First-principles data

| formula | space group | case | method | result |
|---|---|---|---|---|
| TlAgTeO3 | No. 45 | - | DD-r²SCANH with spin-orbit coupling | excess of the smallest direct bandgap over the fundamental bandgap at the DD-r2SCANH level 0.03 eV |
| PdGeTeO6 | No. 149 | start: r²SCAN | G₀W₀@r²SCAN | fundamental gap from single-shot GW on top of r²SCAN 3.14 eV; minimum spin-conserving direct band gap (r2SCAN+G0W0) 3.20 eV; splitting between majority- and minority-spin conduction band minima in r²SCAN-based G0W0 0.00 eV; quasiparticle spin splitting of the VB edge in r²SCAN-based G_0W_0 0.00 eV |